First-principles data

GGA-PBEsol predicts that rock salt Zn0.67Mg0.33O with S on 8.33% of the anion sites (stress-free, one quasi-random Zn32Mg16O44S4 cell) (remark: the same calculation in r2SCAN+rVV10 missed its lab check) has a ΔE relative to wurtzite of 149.4 meV per formula unit.
r2SCAN on r2SCAN+rVV10 geometries predicts that a free-standing (201) film of 12 cation layers cut from antipolar orthorhombic (Pbca) ZrO2 (indexed on a 10.1 × 5.3 × 5.1 Å cell, bare) (remark: not checked against measurements) has a γ_surf (mean of both faces) of 1.53 J m⁻², a relative energy with the bulk monoclinic (P21/c) phase set to zero of 338.6 meV per cation, an E(parent bulk) − E(monoclinic P21/c bulk) of 39.8 meV per cation and an absolute vacuum-level difference between the two surfaces of 0.00 eV.
r2SCAN+rVV10 on rescaled r2SCAN geometries gives Cl bound to the Si vacancy in TaSi₂ (P6₂22, no. 180) (Cl next to 5 Ta and 7 Si, including the vacancy's formation, Cl taken from HCl with release of H2, removed Si referred to the pure element) (remark: not checked against measurements) a heat of solution without zero-point correction of 3.69 eV and a dissolution energy with r2SCAN zero-point correction of 3.69 eV.
ωB97X-D3(BJ) predicts that gaseous Cu((CH3)3CNH)(acac) (acac: acetylacetonate) has a molecular dipole moment of 0.38 D.
r2SCAN on HSE06 geometries predicts that S at the C position complexed with O at an interstitial site in 4H-SiC (4H polytype, charge +1, spin 1/2, on the quasi-cubic site of C, about C1 symmetry, nucleus: Si with 4 C at 1.80 to 1.89 Å, 1.8 Å from the atom with the most spin) (remark: this charge is never the stable one; the isotropic part lacks core polarization) has an isotropic hyperfine interaction with the ²⁹Si nucleus of 29.9 MHz and an anisotropic part b of the silicon-29 hyperfine interaction (where A∥ = a + 2b) of -1.78 MHz.
PBEsol on HSE06 geometries predicts that Se at the O position in monoclinic HfO₂ (P2₁/c, no. 14) (charge +3, spin 1/2, on the O site with 3 Hf at a mean 2.08 Å, about C1 symmetry, nucleus: Se with 2 O at 1.93 to 1.98 Å and 3 Hf at 2.55 to 2.83 Å, part of the defect and with the most spin) (remark: this charge is never the stable one; the isotropic part lacks core polarization; in a test radical the isotropic part was over 25% off the all-electron value) has an A_iso(⁷⁷Se) of 995 MHz and a ⁷⁷Se dipolar hyperfine constant T (A∥ = A_iso + 2T) of 233 MHz.
RPBE//rev-vdW-DF2 gives Ta(CH₃O)₂(NH₂)* → Ta(CH₃O)(NH₂)* + CH₃O* on TaN(101̄1) (ε phase, N-term.) (remark: this method puts whole depositions too far uphill) a reaction energy E_rxn, non-interacting separate adsorbates of -0.42 eV.
r²SCAN gives a near-interface Ga vacancy, HfO₂ on (0001) GaN (6.1 Å into the GaN from interface 1, the Ga face, (0001), of GaN against HfO2, at a site bonded to 4 N, Fermi level at the VBM of GaN, against α-Ga) (remark: one site in one model; not converged with the cell's size; not checked against measurements) a defect formation energy E_f for q = -3 of 10.88 eV.
harmonic transition-state theory on rev-vdW-DF2 predicts that the reaction CHCHCCHCHCHO* + O* → CHCHCCHCHCO* + OH* on the Rh(100) surface (remark: this method missed its lab check on barriers) has a log10 k_fwd (s⁻¹ per site, unit coverages) at 200 °C of 1.8, a log10 k_fwd (s⁻¹ per site, unit coverages) at 300 °C of 3.8, a log10 k_fwd (s⁻¹ per site, unit coverages) at 400 °C of 5.1 and a log10 of the site-normalized backward rate constant in s⁻¹ at unit coverages, 300 °C of 0.1.
r²SCAN gives a Ga atom (bonded to 5 O; 3.65 Å from the defect) at an O vacancy with one H 2.5 Å away (charge -1; as H on metal; the missing O was bonded to 2 In and 2 Zn; the metals nearest to the vacant site are In at 1.7 Å, Zn at 1.8 Å, In at 2.1 Å, Zn at 2.3 Å and Ga at 3.4 Å) in low-density a-InGaZnO₄ model with ρ = 5.24 g·cm⁻³ (remark: not checked against measurements; a learned potential made the glass; it may ionize in a larger cell; metals trap two of the electrons, and in HSE06 such forms are almost never as stable as charge +1; without the cell's charged background, about 0.2 eV higher per unit of positive charge; with the core hole its sign may differ) an initial-state Ga 1s core-level binding energy shift relative to the Ga average in the defect-free film of -0.58 eV and an initial-state Ga 1s core-level binding energy shift relative to the same atom in the defect-free structure of -0.02 eV.
RPBE + defect scattering theory predicts that N at an interstitial site complexed with a vacancy on the Zr sublattice in ZrAl (Cmcm, no. 63) (remark: not checked against measurements; only metastable, as the same atoms are lower as a pair) has a direction-averaged residual resistivity per atomic percent in the dilute limit of 52.8 μΩ cm per at.%.
r²SCAN gives an In atom (bonded to 6 O; 2.48 Å from the defect) at interstitial H (charge -1; as a hydroxyl; nearest metals In at 2.5 Å, Zn at 2.5 Å, In at 2.6 Å, In at 2.7 Å and In at 3.0 Å) in amorphous In-Zn-O with In:Zn = 2:1 (remark: such values missed their lab check, which had only other elements; a learned potential made the glass; it may ionize in a larger cell; metals trap two of the electrons, and in HSE06 such forms are almost never as stable as charge +1) a ¹¹⁵In C_Q of 225 MHz and an electric-field-gradient (EFG) asymmetry η of 0.85.